DFT results

compound  space group  theory  remark  conduction-band effective mass [m_0]
Sr4Te2Br3Cl  Cm  r2SCAN+D3(BJ)  doubtful  0.49
trigonal Hf$_2$ZrS$_4$Se$_2$  P3m1, no. 156  r2SCAN+D3(BJ)  -  0.60
Sr4BaO5  I4/mmm  r2SCAN  doubtful  0.53
tetragonal K$_2$Na$_2$SSe  P4mm, no. 99  AK13  -  0.50
tetragonal Rb$_2$CdF$_2$Br$_2$  I4/mmm, no. 139  WC  -  0.42
monoclinic Ba$_2$Nb$_2$O$_7$  C2/m, no. 12  r2SCAN  -  0.58
orthorhombic PbGa$_2$Te$_4$  Cccm, no. 66  LDA  -  0.23
monoclinic CsZnInBr$_4$Cl$_2$  C2, no. 5  LDA  -  0.52
cubic TiIrCdAl  F$\bar{4}$3m, no. 216  r2SCAN+D3(BJ)-ATM  -  1.63
orthorhombic MgSn$_3$O$_4$  Amm2, no. 38  r2SCAN  -  0.31
monoclinic Ra$_2$SrWO$_6$  C2/m, no. 12  TASK  doubtful  0.87
SrAg2SiSSe3  P1  HSE06  -  0.21
monoclinic CaMgRb$_2$I$_6$  Pm, no. 6  LDA  -  0.35
cubic B$_4$AsP$_3$  P$\bar{4}$3m, no. 215  MS1  -  0.32
cubic NaLiSe  F$\bar{4}$3m, no. 216  r2SCAN  -  0.29
Ag2TiSe3  Imm2  PBEsol  doubtful  1.22
monoclinic Sr$_5$AsP$_7$  Cm, no. 8  PBEsol  doubtful  0.56
monoclinic Bi$_3$Tl$_3$Se$_2$STe$_3$  Cm, no. 8  OFR2  -  0.12
Sr5Se3STe  Cm  PBEsol  doubtful  0.37
CoAg3C6As6  P-31m  PBEsol  -  0.86
monoclinic TlNbO$_4$  P2/c, no. 13  HSE12s+SOC  -  0.84
orthorhombic Sn$_4$O$_2$F$_2$IBr  Cmm2, no. 35  PBEsol  -  0.29
Ag3TaSSe3  R3m  HLE17  -  1.74
orthorhombic Mg$_2$ZrO$_4$  Pbam, no. 55  r2SCAN-L  -  1.36